| Crystal | Symmetry | Method | Bulk modulus B0 [GPa] |
|---|---|---|---|
| Pt3Pd2 | No. 164 | HSE | 236 |
| KGaSnSeS3 | No. 1 | LDA | 20 |
| InAuSb2 | No. 25 | PET-OMAD-S (machine-learned potential) | 69 |
| Ga3B3As4Sb2 | P3m1 | PET-OMat-S (machine-learned potential) | 73 |
| KRb3Ge2As4 | No. 8 | GGA-PBEsol | 20 |
| LaCu2Ga | No. 166 | MACE-MPA-0 (machine-learned potential) | 64 |
| Cu2CdSnS2Se2 | No. 5 | GGA-PBEsol | 68 |
| HfIrSi2 | Pmn21 | PET-OMat-S (machine-learned potential) | 176 |
| ZrSnPt3Se10 | No. 156 | rVV10 | 46 |
| SrYPt2Ga2 | No. 164 | MACE-MPA-0 (machine-learned potential) | 69 |
| Hf3Ga5 | Pmmm | HSE | 112 |
| Ag4Zn | No. 71 | GGA-PBEsol | 117 |
| SrMg2H6 | No. 162 | optPBE-vdW | 38 |
| SrLaNi2N2 | No. 115 | GGA-PBEsol | 117 |
| Ti2PtS2Se4 | No. 156 | r2SCAN+rVV10 | 40 |
| InGeTe | R-3m | rVV10 | 29 |
| ZnZrO3 (zinc zirconate) | No. 161 | GGA-PBEsol | 172 |
| RbNaCdS2 | No. 119 | GGA-PBEsol | 23 |
| B2 ScAl | No. 221 | r²SCAN | 82 |
| MgScCu | Cmcm | MACE-MPA-0 (machine-learned potential) | 65 |
| Mg2CdZnSeS3 | No. 8 | GGA-PBEsol | 59 |
| AsPS3 | No. 7 | rVV10 | 21 |
| CoNi4 | No. 71 | GGA-PBEsol | 234 |
| KNa7Se4 | No. 215 | PET-OMAD-S (machine-learned potential) | 23 |